First-principles data

DFT-r2SCAN predicts that a substitutional Au dopant in Ge-I (in the q = -1 charge state) (remark: rough, as its electronic state depends on the k-points) has a gold–germanium distance for the 3 closest germanium neighbors of 2.44 Å and a distance between Au and its 4th closest Ge neighbour of 2.47 Å.